## CsIn2KO2 (Cm, No. 8), +1.2% shear strain between [001] and [010]
PET-OMat-S (machine-learned potential) results
remark: without LO-TO splitting
highest Γ-point phonon frequency: 362 1/cm

## Pd2V (Immm, No. 71), -2.4% uniaxial strain along [001]
r²SCAN results
longest V–neighbour distance in the first coordination sphere: 2.714 angstrom
mean lateral strain ε_lat: 0.828 %

## GaAl3P2Bi2 (R3m), +0.75% biaxial strain in the (0001) plane
PBEsol results
strain energy: 1.069 meV per atom
mean biaxial stress (tension positive): 0.883 GPa

## ScHfP2 (P4/mmm)
BEEF-vdW results
volume per atom: 18.2 A^3/atom

## HfSe9Sn4Te (P3m1, No. 156)
r2SCAN+rVV10 results
mass density: 6.195 g/cm³
average nearest-neighbour interatomic distance: 2.719 angstrom
unit-cell edge length a: 3.831 angstrom
unit cell dimension c: 31.45 angstrom
average of the 6 shortest interatomic distances from the Sn site: 2.715 angstrom

## Cu7Si (Fm-3m), +1% uniaxial strain along [110], other dimensions held
r2SCAN+rVV10 results
DOS within ~0.2 eV of E_F: 0.257 states/eV per atom
strain energy: 0.977 meV per atom
axial stress under uniaxial loading (tensile positive): 2.724 GPa

## BaO6RhSb (P312, No. 149)
optPBE-vdW results
volume per atom: 15.9 A^3/atom

## AlGaO6W (P-31c, No. 163), on the lattice of InAlWO6
r²SCAN results
remark: without LO-TO splitting
highest Γ-point phonon frequency: 766 1/cm

## H2CdO2 (Cm), +2% biaxial strain in the (001) plane
PBEsol results
static dielectric constant: 8.8

## Hf3Sn2Ta3 (R32, No. 155)
optB88-vdW results
DOS within ~0.4 eV of E_F: 1.092 states/eV per atom
highest phonon frequency at q = 0 for the cell used in the calculation: 191.6 1/cm

## Cl3In2Na (Immm, No. 71)
r²SCAN results
mass density: 3.478 g/cm³
average nearest-neighbour interatomic distance: 2.891 angstrom
unit-cell edge length a: 4.010 angstrom
unit cell dimension b: 6.011 angstrom
unit cell dimension c: 14.22 angstrom
average of the 6 shortest interatomic distances from the Cl site: 3.086 angstrom

## 2H-WTe2 (P63/mmc), +0.8% biaxial strain in the (0001) plane
mBJ results
computed minimum direct band gap: 0.956 eV